According to PBEsol, GaAsO₄ (space group I4̄) has a second-order elastic constant C33 of 39.20 GPa, a second-order elastic constant C44 of 15.52 GPa, a Poisson's ratio (Hill) of 0.260, a polycrystalline longitudinal sound velocity of 3.464 km s⁻¹, a transverse acoustic velocity vT in polycrystalline form of 1.973 km s⁻¹ and a Debye temperature (elastic) of 258.1 K. At the r2SCAN level, CsLi₂As (space group R3̄m) shows a V/N of 27.3 Å3/atom.